Simulation summary

When a neutral Mg vacancy (next to 1 Bi, 10 Mg and 1 Nb) in Mg14NbBi (P-6m2) (48-atom cell) is calculated with LDA, the density of states N(E) averaged over approximately EF ± 0.4 eV is 0.506 states/eV per atom.
When an antimony-on-phosphorus substitution in Nb5Si2P (Fmmm) (1 in 4) is calculated with HSE12s, the density of states N(E) averaged over approximately EF ± 0.4 eV is 0.423 states/eV per atom.